r2SCAN meta-GGA predicts that MgPd2Al5 in Immm has an interband ε2 (3 eV) of 14 and an interband ε2 (5 eV) of 5.6.

r2SCAN+U gives Gd3UO7 in P-1 an energy above hull of 0.0 meV/atom and a density of 8.46 g/cm³.

r2SCAN meta-GGA predicts that Sr3In2Ga9 in Immm has an absorption of a small sphere in water (400 to 700 nm) of 11 μm²/μm³ and an absorption of a small sphere in water (700 to 1350 nm) of 4.9 μm²/μm³.

r2SCAN meta-GGA predicts that Sm2(CN2)3 in C2/m has a shear modulus of 40.1 GPa, a Young's modulus of 107 GPa, a Poisson ratio of 0.33, a density of 4.68 g/cm³, a hydrostatic bulk modulus of 92.0 GPa and a universal anisotropy index of 2.0.

HSE06 hybrid DFT predicts that PbCo3(P2O7)2 in P2_1/c has a sizes of the largest moments within atomic spheres (Co) of 2.66 μB.

r2SCAN meta-GGA gives La6Pt5 in C2/m a states at the Fermi level per eV per atom of its element (La 5d) of 0.85, a states at the Fermi level per eV per atom of its element (La 4f) of 0.11 and a states at the Fermi level per eV per atom of its element (Pt 5d) of 0.062.

r2SCAN meta-GGA predicts that Sr2GaAlS5 in Cmc2_1 has a mean electron mass of 0.44 m_e.

r2SCAN meta-GGA gives La2PdPtCu in P2_1/m a mean interband ε2 from 800 to 2500 nm of 37.

r2SCAN meta-GGA predicts that Y3ScCu2 in Pmc2_1 has a volume of 24.3 Å³/atom.

r2SCAN meta-GGA predicts that AgTa(PO4)2 in C2/m has an electron density of states mass of 2.0 m_e, an effective density of conduction states at 300 K of 7e+19 per cm³, a distance to the next conduction band of 0.17 eV, a hole mass of 10 m_e, a hole density of states mass of 15 m_e and an effective density of valence states at 300 K of 1.5e+21 per cm³.

r2SCAN meta-GGA gives Ba2SrSn2 in P4/mbm a net spin moment (with spin-orbit coupling) of 0.45 μB per formula unit.

r2SCAN meta-GGA gives CrRh3Ir2 in P21/m a site moments (Cr) of 2.44 μB.

r2SCAN+rVV10 gives RhF4 in P2_1/c an elastic constant (C11) of 51.5 GPa, an elastic constant (C12) of 19.7 GPa, an elastic constant (C13) of 32.6 GPa, an elastic constant (C22) of 73.1 GPa, an elastic constant (C23) of 42.9 GPa and an elastic constant (C33) of 91.8 GPa.

r2SCAN meta-GGA predicts that NaLaZr2O6 in Imm2 has an energy above hull of 42 meV/atom, a cohesive energy of 6.80 eV/atom and a density of 5.41 g/cm³.

r2SCAN meta-GGA gives MoNi12Al3 in P4/mmm a net moment of 0.07 μB/atom.

r2SCAN+rVV10 predicts that BaLaAgS3 in C2/m has an electrons per atom (filled shells, Ag 4d) of 9.9, a band centre from the valence band top (filled shells, Ag 4d) of -3.12 eV, an electrons per atom (filled shells, Ba 5p) of 6.0, a band centre from the valence band top (filled shells, Ba 5p) of -12.21 eV, an electrons per atom (filled shells, La 5d) of 1.8 and an electrons per atom (filled shells, La 4f) of 0.2.

r2SCAN meta-GGA predicts that ZrNi2Ga5 in I4/mmm has a shear modulus of 72.4 GPa, a Young's modulus of 182 GPa, a Poisson ratio of 0.26, a density of 7.98 g/cm³, a hydrostatic bulk modulus of 126 GPa and a universal anisotropy index of 0.06.

r2SCAN meta-GGA gives YPd2Ga2 in I4/mmm a volume of 18.6 Å³/atom.

r2SCAN meta-GGA predicts that CrFe2Zn in Cmmm has a states at the Fermi level per eV per atom of its element (Cr 3d) of 0.93, a states at the Fermi level per eV per atom of its element (Fe 3d) of 0.58 and a states at the Fermi level per eV per atom of its element (Zn 3d) of 0.012.

r2SCAN+rVV10 predicts that Rb3Ce2YTe6 in C2/m has an energy of formation of -1.66 eV/atom.

r2SCAN+rVV10 gives Ba6Sn7S20 in C2/c a mean Bader basin volume (Ba) of 26.9 Å³, a mean Bader basin volume (Sn) of 17.3 Å³ and a mean Bader basin volume (S) of 31.0 Å³.

r2SCAN meta-GGA gives ordered Nb3In0.75Ga0.25 in Pmmm a plasma frequency of 3.11 eV, a rms Fermi velocity of 2.14 ×10⁵ m/s, a resistivity times mean free path of 12.2 ×10⁻¹⁶ Ω m², a lowest plasma frequency of 3.00 eV, a highest plasma frequency of 3.18 eV and a resistivity times mean free path along best axis of 11.7 ×10⁻¹⁶ Ω m².

r2SCAN meta-GGA gives AcNbO4 in I4_1/a an elastic constant (C11) of 175 GPa, an elastic constant (C12) of 112 GPa, an elastic constant (C13) of 71.7 GPa, an elastic constant (C33) of 148 GPa, an elastic constant (C44) of 38.9 GPa and an elastic constant (C66) of 55.0 GPa.

r2SCAN meta-GGA predicts that Ba2CuAu6Sn in C2/m has a states at the Fermi level of 0.34 per eV per atom.